Calculated properties

| Compound | Space group | Functional | Resistivity times mean free path along worst axis [×10⁻¹⁶ Ω m²] |
|---|---|---|---|
| ScNiSn2 | Cmcm | r2SCAN meta-GGA | 22.5 |